First-principles data

crystal; space group; system; method; remark; result
tetragonal strontium zirconate; -; hole self-trapping; r2SCAN; The perfect crystal gains by a distortion that a defect or a carrier set off in another calculation, so it is probably unstable at 0 K, and these numbers are for the undistorted form; "trapping energy 0.56 eV; level above valence band 1.63 eV; distortion energy 1.07 eV; hopping barrier 0.07 eV"
BaBe2Si2O7; Pmn21; self-trapped electron; r2SCAN; -; "trapping energy 0.62 eV; level below conduction band 3.40 eV; distortion energy 2.78 eV; hopping barrier 0.62 eV"
trigonal Ba5Pt2O9; P321; self-localized electron; r2SCAN; -; "trapping energy 1.12 eV; level below conduction band 2.26 eV; distortion energy 1.14 eV"
BeZnSn2As4; I-4; self-trapped hole; r2SCAN; no self-trapped carrier was found; trapping energy 0.00 eV
cubic ZnRh2Se4; Fd-3m; hole self-trapping; r2SCAN; no self-trapped carrier was found; trapping energy 0.00 eV
In4As3P; Pmm2; self-trapped hole; r2SCAN+rVV10; no self-trapped carrier was found; trapping energy 0.00 eV
trigonal In2TeO6 (indium tellurate); P321; hole self-trapping; r2SCAN; -; "trapping energy 0.70 eV; level above valence band 1.84 eV; distortion energy 1.14 eV; hopping barrier 0.25 eV"
orthorhombic ScInS3; Cmc21; hole self-trapping; r2SCAN+rVV10; no self-trapped carrier was found; trapping energy 0.00 eV